| Crystal | Symmetry | Method | Energy difference ΔE with respect to the I-4m2 ordered configuration [meV per atom] |
|---|---|---|---|
| GeSc₂Te₄ | Cccm, #66 | DFT (LDA) | 12.75 |